Simulation summary

MACE-MPA-0 (machine-learned potential) gives tetragonal Co2Ba3O6 (#139) a mean atomic volume of 16 Å³ per atom.
HSE06 gives monoclinic Fe2K6O5 (#8) a theoretical energy band gap of 2.8 eV.